Formula, Case, Functional, Remark, "Zn 1s binding energy shift in the initial-state approximation, relative to the Zn mean in the pristine film [eV]", Defect-induced initial-state shift in the Zn 1s binding energy of the same atom [eV]
amorphous InGaZnO4, "Zn atom (with a share of the trapped electrons; neighbours O at 1.99, 2.00 and 2.18 Å; nearest metal Ga at 2.51 Å; 1.81 Å from the defect) at an O vacancy (charge 0; the missing O was bonded to 1 In, 1 Ga and 2 Zn; nearest metals Ga at 1.7 Å, Zn at 1.8 Å, Zn at 2.3 Å, In at 2.4 Å and Zn at 3.2 Å)", DFT (r2SCAN), not checked against measurements; a learned potential made the glass; with the core hole its sign may differ, 0.43, 0.34